Calculated properties

Formula & Space group & Method & Remark & Mixing enthalpy with respect to P21/c CoSbS and P21/c CoSbTe [meV per atom] \\
\hline
Co2Sb2TeS & P21 & LDA & doubtful: it includes the strain energy of another functional's geometry & 76.87 \\